| crystal | space group | case | theory | remark | result |
|---|---|---|---|---|---|
| NbSe2IBr | P-1, #2 | - | rVV10 | without LO-TO splitting | top optical phonon 316 cm⁻¹ |
| Mg2Zn6Se3STe4 | Fmm2, #42 | - | PBEsol | - | volume 25.6 Å³ per atom |
| Ba4SiGe | R-3m, #166 | V_Ge^{0}, 24-atom simulation cell | r2SCAN | - | mean outward shift of the defect site's first shell of neighbours 0.109 Å; largest shift of a host atom 0.116 Å |
| rhombohedral Ni3Se2 | R32 | (10-10) surface, 10.3 Å film | MS1 | - | density of states within about 0.2 eV of the Fermi level 0.610 states/eV per atom |
| Y8Ge5Sn | I-4, #82 | - | LDA | - | density of states within about 0.4 eV of the Fermi level 0.442 states/eV per atom |
| Fe4Ni5(010) surface | Immm, #71 | d_slab = 4.4 Å | r2SCAN | doubtful: a label or description may not fit the structure that was computed | net moment 1.82 μB per atom |
| InN | F-43m | F substituting for N, 1 in 16 | r²SCAN+D3(BJ)-ATM | - | substitution energy -1.81 eV |
| VPt8 | I4/mmm, #139 | - | PBEsol | - | density of states within about 0.4 eV of the Fermi level 1.015 states/eV per atom |